Computed values

* Ru2SiSr [#11]: r2SCAN meta-GGA formation enthalpy -0.39 eV atom⁻¹
* BaFeHHfN2PSr [#129]: r2SCAN meta-GGA maximum atomic magnetic moment μ_max 2.92 μ_B, spontaneous magnetization 0.00 T, abs(P(E_F)) 0.00 %, energy of the lowest non-ferromagnetic order relative to the ferromagnetic state -359 meV per magnetic atom